First-principles data

r2SCAN ΔSCF on r2SCAN+rVV10 geometries predicts that a Cl atom (bonded to 3 Ru of the surface) of reacted SiMe2Cl2 (split into C2H6ClSi (on Ru) and Cl (on Ru)) on uncovered (0001) face of ruthenium (coverage 0.99 × 10¹⁴ cm⁻²) (remark: not checked against measurements; other products may be lower) has a core-level Cl 2p3/2 binding-energy shift (relative to Cl bonded to Si in gaseous SiMe2Cl2, after adding the adsorbate-free surface's work function) of -1.88 eV, an initial-state part of the Cl 2p3/2 shift (relative to Cl bonded to Si in gaseous SiMe2Cl2, after adding the adsorbate-free surface's work function) of 1.50 eV and a final-state (screening) part of the Cl 2p3/2 shift (relative to Cl bonded to Si in gaseous SiMe2Cl2, after adding the adsorbate-free surface's work function) of -3.38 eV. r2SCAN ΔSCF on r2SCAN+rVV10 geometries predicts that a Cl atom (bonded to Al; accepting an H bond from O; one of 2 alike) of intact adsorbed AlMeCl2 on α-cristobalite SiO2(101) with 4.9 single silanols per nm² (coverage 0.61 per nm²) (remark: not checked against measurements) has a core-level Cl 2p3/2 binding-energy shift (relative to Cl bonded to Al in gaseous AlMeCl2) of -1.10 eV, an initial-state part of the Cl 2p3/2 shift (relative to Cl bonded to Al in gaseous AlMeCl2) of -0.36 eV and a final-state (screening) part of the Cl 2p3/2 shift (relative to Cl bonded to Al in gaseous AlMeCl2) of -0.74 eV. PBEsol ΔSCF on r2SCAN+rVV10 geometries gives a Cl atom (in Cl3Zr; bonded to Zr, and to Hf of the surface; Cl-Zr 2.53 Å, Cl-surface Hf 2.69 Å) of the adsorbed product of the step O-H* + ZrCl4 → O-ZrCl3* + HCl on hydroxylated m-HfO₂(1̄11) with terminal and bridging OH coverages of 2.3 and 2.3 nm⁻² (coverage 0.76 × 10¹⁴ cm⁻²) (remark: not checked against measurements; the product may have lower forms) a Cl 2p3/2 XPS chemical shift referenced to the Cl atom bonded to Zr in the free ZrCl₄ molecule of -2.14 eV. r2SCAN ΔSCF on r2SCAN+rVV10 geometries predicts that a Cl atom (bonded to In, and to Si of the surface; one of 2 alike) of intact adsorbed InCl3 on clean CoSi₂(111) surface with Si–Co–Si trilayer termination (coverage 0.91 × 10¹⁴ cm⁻²) (remark: not checked against measurements; at best metastable, as a reacted form is lower) has a Cl 2p3/2 CLS vs. In-bonded Cl in gas-phase InCl₃ (WF of the adsorbate-free surface added) of -2.03 eV, a Cl 2p3/2 XPS shift due to initial-state effects, relative to In-bound Cl in InCl₃ vapor, after adding the work function of the surface without adsorbate of 0.61 eV and a core-hole screening part of the Cl 2p3/2 CLS relative to Cl bonded to In in an isolated InCl₃ molecule, with the pre-adsorption surface work function added to the binding energy of -2.64 eV. HSE06 ΔSCF on r2SCAN+rVV10 geometries gives a Cl atom (in Cl3Hf; bonded to Hf; one of 2 alike) of the adsorbed product of the step O-H* + HfCl4 → O-HfCl3* + HCl on amorphous InGaZnO₄ with a surface OH density of 6.9 nm⁻² (coverage 0.86 × 10¹⁴ cm⁻²) (remark: not checked against measurements; one small patch, and a learned potential made the glass; the surface is metastable, as it has a lower form; the product may have lower forms) a Cl 2p3/2 XPS chemical shift referenced to the Cl atom bonded to Hf in the free HfCl₄ molecule of -2.09 eV. PBEsol ΔSCF on r2SCAN+rVV10 geometries predicts that a Cl atom (in Cl3Hf; bonded to Hf, and to Al of the surface; accepting an H bond from O; one of 2 alike) of the adsorbed product of the step O-H* + HfCl4 → O-HfCl3* + HCl on hydroxylated α-Al₂O₃(11̄02) (4.1 terminal OH/nm², 4.1 bridging OH/nm²) (coverage 0.82 × 10¹⁴ cm⁻²) (remark: not checked against measurements; the product may have lower forms) has a Cl 2p3/2 XPS chemical shift referenced to the Cl atom bonded to Hf in the free HfCl₄ molecule of -2.01 eV. RPBE ΔSCF on r2SCAN+rVV10 geometries gives a Cl atom (in Cl2P; bonded to P, and to Ir of the surface) of reacted PCl3 (split into Cl2P (on Ir and O) and Cl (on Ir)) on Ir(111) with one fcc-bound O atom per four top-layer Ir atoms (2×2 periodicity) (coverage 0.98 × 10¹⁴ cm⁻²) (remark: not checked against measurements; other products may be lower) a Cl 2p3/2 CLS vs. P-bonded Cl in gas-phase PCl₃ (WF of the adsorbate-free surface added) of -1.92 eV. r2SCAN ΔSCF on r2SCAN+rVV10 geometries gives a Cl atom (bonded to Si of the surface) of reacted HfCl4 (split into Cl3FHf (with F from the slab, on F) and Cl (on Si)) on F–Si(111) (one Si–F bond per top-layer atom) (coverage 0.87 × 10¹⁴ cm⁻²) (remark: not checked against measurements; an idealized termination; other products may be lower) a Cl 2p3/2 XPS chemical shift referenced to the Cl atom bonded to Hf in the free HfCl₄ molecule of -0.77 eV, a Cl 2p3/2 initial-state shift vs. Hf-bound Cl in HfCl₄(g) of 1.06 eV and a final-state term of ΔBE(Cl 2p3/2) vs. gas-phase HfCl₄ (reference Cl bonded to Hf) of -1.83 eV.